First-principles data

We ran MACE-MPA-0 (machine-learned potential) on alpha-NiS (P6₃/mmc, hexagonal) (started as P63mc) and found that its formation enthalpy is -0.27 eV atom⁻¹. Measurements on NiS (P63/mmc) find a formation enthalpy of -92.8 kJ/mol (NiAs type, 298 K).

We ran r2SCAN+D3(BJ) on Al4SbAs3 (P-43m) and found that its conduction-band effective mass is 0.20 m₀.